DFT (r2SCAN) gives ZrCaGe2O7 (space group C2) a r2SCAN-calculated ε_inf of 3.42. DFT (r2SCAN) gives scheelite-type yttrium vanadate a r2SCAN-calculated ε_inf of 4.60.